Calculated properties

When C2H4AlCl4Cu (Pna21, No. 33) is calculated with hybrid DFT (HSE06), the calculated band gap is 5.4 eV.